We ran PET-OMat-S (machine-learned potential) on yttrium nickel germanide (YNiGe) (#194) and found that its elastic stiffness c44 is 56.45 GPa, its Poisson's ratio (Voigt–Reuss–Hill average) is 0.301, its longitudinal wave velocity of the polycrystalline aggregate is 4.808 km/s, its polycrystalline transverse sound velocity is 2.565 km/s and its Debye temperature derived from elastic moduli is 323.8 K.
We ran SevenNet-0 (machine-learned potential) on the Ta-Zn-Al compound TaZnAl2 (#119) and found that its elastic stiffness c44 is 30.56 GPa, its Poisson's ratio (Voigt–Reuss–Hill average) is 0.397, its longitudinal wave velocity of the polycrystalline aggregate is 4.698 km/s, its polycrystalline transverse sound velocity is 1.942 km/s and its Debye temperature derived from elastic moduli is 261.5 K.
When W5TiAl2 (P-4m2) is calculated with PET-OMAD-S (machine-learned potential), the elastic stiffness c44 is 91.69 GPa, the Poisson's ratio (Voigt–Reuss–Hill average) is 0.288, the longitudinal wave velocity of the polycrystalline aggregate is 5.123 km/s, the polycrystalline transverse sound velocity is 2.794 km/s and the Debye temperature derived from elastic moduli is 374.3 K.
When C8 Pb1 Si7 (#216) is calculated with PBEsol, the elastic stiffness c44 is 194.4 GPa, the Poisson's ratio (Voigt–Reuss–Hill average) is 0.195, the longitudinal wave velocity of the polycrystalline aggregate is 9.345 km/s, the polycrystalline transverse sound velocity is 5.750 km/s and the Debye temperature derived from elastic moduli is 845.0 K.
We ran PET-MAD-S 1.6 (machine-learned potential) on CsAg3Se2 (P-3m1) (remark: doubtful: it relaxed to a cell whose proportions differ from the given one's by over 8%) and found that its elastic stiffness c44 is 12.56 GPa, its Poisson's ratio (Voigt–Reuss–Hill average) is 0.266, its longitudinal wave velocity of the polycrystalline aggregate is 2.009 km/s, its polycrystalline transverse sound velocity is 1.134 km/s and its Debye temperature derived from elastic moduli is 117.3 K.
We ran MACE-MPA-0 (machine-learned potential) on calcium cobalt aluminum silicide (CaCoAlSi2) (#119) and found that its elastic stiffness c44 is 71.52 GPa, its Poisson's ratio (Voigt–Reuss–Hill average) is 0.266, its longitudinal wave velocity of the polycrystalline aggregate is 7.178 km/s, its polycrystalline transverse sound velocity is 4.053 km/s and its Debye temperature derived from elastic moduli is 529.3 K.
When TiMoCN (P31m) is calculated with PET-OMAD-S (machine-learned potential), the elastic stiffness c44 is 142.9 GPa, the Poisson's ratio (Voigt–Reuss–Hill average) is 0.290, the longitudinal wave velocity of the polycrystalline aggregate is 8.085 km/s, the polycrystalline transverse sound velocity is 4.395 km/s and the Debye temperature derived from elastic moduli is 664.1 K.
When CsGeF3 (R3c) is calculated with SevenNet-0 (machine-learned potential), the elastic stiffness c44 is 6.76 GPa, the Poisson's ratio (Voigt–Reuss–Hill average) is 0.289, the longitudinal wave velocity of the polycrystalline aggregate is 2.326 km/s, the polycrystalline transverse sound velocity is 1.267 km/s and the Debye temperature derived from elastic moduli is 147.8 K.
We ran PET-OMat-S (machine-learned potential) on rubidium potassium selenide (RbKSe) (#129) and found that its elastic stiffness c44 is 5.36 GPa, its Poisson's ratio (Voigt–Reuss–Hill average) is 0.302, its longitudinal wave velocity of the polycrystalline aggregate is 2.773 km/s, its polycrystalline transverse sound velocity is 1.476 km/s and its Debye temperature derived from elastic moduli is 145.1 K.
When the Nb-Pd compound NbPd (#129) is calculated with PBEsol, the elastic stiffness c44 is 93.89 GPa.
We ran PET-MAD-S 1.6 (machine-learned potential) on Ag1 Cu2 P1 Te4 (#121) and found that its elastic stiffness c44 is 26.31 GPa, its Poisson's ratio (Voigt–Reuss–Hill average) is 0.332, its longitudinal wave velocity of the polycrystalline aggregate is 3.618 km/s, its polycrystalline transverse sound velocity is 1.814 km/s and its Debye temperature derived from elastic moduli is 201.9 K.
We ran PET-OMat-S (machine-learned potential) on SrPdAg4 (P-6m2) and found that its elastic stiffness c44 is 27.54 GPa, its Poisson's ratio (Voigt–Reuss–Hill average) is 0.319, its longitudinal wave velocity of the polycrystalline aggregate is 3.643 km/s, its polycrystalline transverse sound velocity is 1.880 km/s and its Debye temperature derived from elastic moduli is 225.5 K.
When In4AlPAs4 (I-4m2) is calculated with PET-OMAD-S (machine-learned potential), the elastic stiffness c44 is 37.32 GPa, the Poisson's ratio (Voigt–Reuss–Hill average) is 0.294, the Vickers hardness (empirical model) is 4.182 GPa, the longitudinal wave velocity of the polycrystalline aggregate is 4.309 km/s, the polycrystalline transverse sound velocity is 2.326 km/s and the Debye temperature derived from elastic moduli is 259.3 K.
When the Ti-Cu-Al compound Ti3CuAl2 (#156) is calculated with PET-OMat-S (machine-learned potential), the elastic stiffness c44 is 38.03 GPa and the Poisson's ratio (Voigt–Reuss–Hill average) is 0.358.
We ran PET-OMat-S (machine-learned potential) on Cd3SnTe4 (I-42m) (remark: doubtful: the cell is unstable against strain in DFT) and found that its elastic stiffness c44 is 6.00 GPa, its Poisson's ratio (Voigt–Reuss–Hill average) is 0.406, its longitudinal wave velocity of the polycrystalline aggregate is 2.805 km/s, its polycrystalline transverse sound velocity is 1.116 km/s and its Debye temperature derived from elastic moduli is 111.0 K.
We ran PET-OMat-S (machine-learned potential) on strontium platinum gold nitride (Sr2PtAuN) (#123) and found that its elastic stiffness c44 is 20.17 GPa, its Poisson's ratio (Voigt–Reuss–Hill average) is 0.308, its longitudinal wave velocity of the polycrystalline aggregate is 3.512 km/s, its polycrystalline transverse sound velocity is 1.848 km/s and its Debye temperature derived from elastic moduli is 216.8 K.
We ran PET-OMAD-S (machine-learned potential) on In2SeI4 (I4/mmm) and found that its elastic stiffness c44 is 7.52 GPa, its Poisson's ratio (Voigt–Reuss–Hill average) is 0.243, its longitudinal wave velocity of the polycrystalline aggregate is 2.385 km/s, its polycrystalline transverse sound velocity is 1.389 km/s and its Debye temperature derived from elastic moduli is 137.2 K.
When CaMgSb (I4/mmm) is calculated with PET-OMAD-S (machine-learned potential), the elastic stiffness c44 is 24.89 GPa, the Poisson's ratio (Voigt–Reuss–Hill average) is 0.220, the longitudinal wave velocity of the polycrystalline aggregate is 4.608 km/s, the polycrystalline transverse sound velocity is 2.761 km/s and the Debye temperature derived from elastic moduli is 307.3 K.
We ran PET-OMAD-S (machine-learned potential) on the Ba-Zn compound Ba4Zn (#139) and found that its elastic stiffness c44 is 9.60 GPa, its Poisson's ratio (Voigt–Reuss–Hill average) is 0.168, its longitudinal wave velocity of the polycrystalline aggregate is 2.223 km/s, its polycrystalline transverse sound velocity is 1.404 km/s and its Debye temperature derived from elastic moduli is 127.5 K.
When GaAl3As2Bi2 (P3m1) is calculated with PET-MAD-S 1.6 (machine-learned potential), the elastic stiffness c44 is 25.50 GPa, the Poisson's ratio (Voigt–Reuss–Hill average) is 0.265, the longitudinal wave velocity of the polycrystalline aggregate is 4.105 km/s, the polycrystalline transverse sound velocity is 2.321 km/s and the Debye temperature derived from elastic moduli is 254.7 K.
When cadmium vanadium gallium carbide (CdV4GaC2) (#187) is calculated with PET-OMAD-S (machine-learned potential), the elastic stiffness c44 is 92.92 GPa, the Poisson's ratio (Voigt–Reuss–Hill average) is 0.257, the longitudinal wave velocity of the polycrystalline aggregate is 6.255 km/s, the polycrystalline transverse sound velocity is 3.578 km/s and the Debye temperature derived from elastic moduli is 514.7 K.
We ran PET-OMat-S (machine-learned potential) on magnesium yttrium platinum silicide (Mg3Y3PtSi2) (#189) and found that its elastic stiffness c44 is 63.05 GPa, its Poisson's ratio (Voigt–Reuss–Hill average) is 0.223, its longitudinal wave velocity of the polycrystalline aggregate is 5.382 km/s, its polycrystalline transverse sound velocity is 3.213 km/s and its Debye temperature derived from elastic moduli is 381.3 K.
We ran PET-MAD-S 1.6 (machine-learned potential) on MgRu2ZnGa2 (P-3m1) and found that its elastic stiffness c44 is 42.23 GPa, its Poisson's ratio (Voigt–Reuss–Hill average) is 0.330, its longitudinal wave velocity of the polycrystalline aggregate is 5.001 km/s, its polycrystalline transverse sound velocity is 2.521 km/s and its Debye temperature derived from elastic moduli is 347.6 K.
When MgTiPtCu (F-43m) is calculated with SOGGA11, the elastic stiffness c44 is 78.94 GPa, the Poisson's ratio (Voigt–Reuss–Hill average) is 0.336, the longitudinal wave velocity of the polycrystalline aggregate is 4.702 km/s, the polycrystalline transverse sound velocity is 2.339 km/s and the Debye temperature derived from elastic moduli is 312.4 K.
We ran PBEsol on rubidium bismuth indium iodide (RbBiIn2I6) (#146) and found that its elastic stiffness c44 is 4.55 GPa.
When Hg4Zn4S7Se (P3m1) is calculated with PBEsol, the elastic stiffness c44 is 18.16 GPa, the Poisson's ratio (Voigt–Reuss–Hill average) is 0.353, the longitudinal wave velocity of the polycrystalline aggregate is 3.836 km/s, the polycrystalline transverse sound velocity is 1.828 km/s and the Debye temperature derived from elastic moduli is 216.8 K.
We ran SevenNet-0 (machine-learned potential) on YSc3Cu4 (P4/mmm) and found that its elastic stiffness c44 is 23.80 GPa, its Poisson's ratio (Voigt–Reuss–Hill average) is 0.385, its longitudinal wave velocity of the polycrystalline aggregate is 4.557 km/s, its polycrystalline transverse sound velocity is 1.972 km/s and its Debye temperature derived from elastic moduli is 252.9 K.
We ran PET-OMat-S (machine-learned potential) on Bi2 Ge1 Mg1 (#122) and found that its elastic stiffness c44 is 14.88 GPa, its Poisson's ratio (Voigt–Reuss–Hill average) is 0.349, its longitudinal wave velocity of the polycrystalline aggregate is 2.878 km/s, its polycrystalline transverse sound velocity is 1.387 km/s and its Debye temperature derived from elastic moduli is 140.7 K.
We ran PET-OMAD-S (machine-learned potential) on tantalum niobium aluminum boride (TaNb2AlB8) (#191) and found that its elastic stiffness c44 is 77.21 GPa, its Poisson's ratio (Voigt–Reuss–Hill average) is 0.260, its longitudinal wave velocity of the polycrystalline aggregate is 7.427 km/s, its polycrystalline transverse sound velocity is 4.231 km/s and its Debye temperature derived from elastic moduli is 674.0 K.
When the Sr-Cu-Ag compound SrCuAg (#187) is calculated with PET-OMat-S (machine-learned potential), the elastic stiffness c44 is 21.84 GPa, the Poisson's ratio (Voigt–Reuss–Hill average) is 0.311, the longitudinal wave velocity of the polycrystalline aggregate is 3.327 km/s, the polycrystalline transverse sound velocity is 1.743 km/s and the Debye temperature derived from elastic moduli is 199.2 K.
When CuTlGeS4 (I-4) is calculated with PET-OMat-S (machine-learned potential), the elastic stiffness c44 is 27.14 GPa, the Poisson's ratio (Voigt–Reuss–Hill average) is 0.274, the longitudinal wave velocity of the polycrystalline aggregate is 3.481 km/s, the polycrystalline transverse sound velocity is 1.944 km/s and the Debye temperature derived from elastic moduli is 223.8 K.
When O8 Si3 Sn1 (#81) is calculated with SevenNet-l3i5+D3(BJ) (machine-learned potential) (remark: doubtful: the cell is unstable against strain in DFT), the elastic stiffness c44 is 4.23 GPa and the Poisson's ratio (Voigt–Reuss–Hill average) is 0.277.